First-principles data

Hf2Ni intermetallic in I4/mcm was studied in DFT-r2SCAN, where its electric field gradient (EFG) V_zz at hafnium nuclei equals -16.2 ×10²¹ V/m², its EFG asymmetry (Hf) equals 0.75, its size of the Hf NMR quadrupolar coupling C_Q equals 1322 MHz, its max. NQR freq. (Hf) equals 266 MHz, its electric field gradient (EFG) V_zz at nickel nuclei equals 1.16 ×10²¹ V/m² and its EFG asymmetry (Ni) equals 0.00.
Within DFT-r2SCAN, Ir2Zn6Ga in C2/m is found to have an electric field gradient (EFG) V_zz at gallium nuclei of 13.1 ×10²¹ V/m², an EFG asymmetry (Ga) of 0.40, a size of the Ga NMR quadrupolar coupling C_Q of 54.1 MHz and a max. NQR freq. (Ga) of 27.7 MHz.
Within r²SCAN+rVV10, Cl1 Se1 Sr1 Tl1 in R3m is found to have an electric field gradient (EFG) V_zz at thallium nuclei of -6.33 ×10²¹ V/m², an EFG asymmetry (Tl) of 0.00, an electric field gradient (EFG) V_zz at strontium nuclei of 1.84 ×10²¹ V/m², an EFG asymmetry (Sr) of 0.00, a size of the Sr NMR quadrupolar coupling C_Q of 13.6 MHz and a max. NQR freq. (Sr) of 2.27 MHz.
Within DFT-r2SCAN, B6 Sb1 in R-3m is found to have an electric field gradient (EFG) V_zz at antimony nuclei of 21.1 ×10²¹ V/m², an EFG asymmetry (Sb) of 0.00, a size of the Sb NMR quadrupolar coupling C_Q of 277 MHz and a max. NQR freq. (Sb) of 83.2 MHz.
Hf3Ta3FeGa2 in P-62m was studied in DFT-r2SCAN, where its electric field gradient (EFG) V_zz at hafnium nuclei equals 18.5 ×10²¹ V/m², its EFG asymmetry (Hf) equals 0.62, its size of the Hf NMR quadrupolar coupling C_Q equals 1511 MHz, its max. NQR freq. (Hf) equals 311 MHz, its electric field gradient (EFG) V_zz at tantalum nuclei equals -10.0 ×10²¹ V/m² and its EFG asymmetry (Ta) equals 0.77.
Na2CdGeF8 in Cmmm was studied in DFT-r2SCAN, where its electric field gradient (EFG) V_zz at germanium nuclei equals -2.49 ×10²¹ V/m², its EFG asymmetry (Ge) equals 0.69, its size of the Ge NMR quadrupolar coupling C_Q equals 11.8 MHz and its max. NQR freq. (Ge) equals 1.89 MHz.
Within DFT-r2SCAN, MoCr2MnB4 (molybdenum chromium manganese boride) in Pmm2 is found to have an electric field gradient (EFG) V_zz at molybdenum nuclei of -2.27 ×10²¹ V/m², an EFG asymmetry (Mo) of 0.37, a size of the Mo NMR quadrupolar coupling C_Q of 1.21 MHz, a max. NQR freq. (Mo) of 0.354 MHz, an electric field gradient (EFG) V_zz at manganese nuclei of 0.88 ×10²¹ V/m² and an EFG asymmetry (Mn) of 0.03.
Within r²SCAN+rVV10, C14H18BrClN2 in P-1 is found to have an electric field gradient (EFG) V_zz at bromine nuclei of 71.8 ×10²¹ V/m², an EFG asymmetry (Br) of 0.07, a size of the Br NMR quadrupolar coupling C_Q of 536 MHz, a max. NQR freq. (Br) of 268 MHz, an electric field gradient (EFG) V_zz at chlorine nuclei of -2.40 ×10²¹ V/m² and an EFG asymmetry (Cl) of 0.46.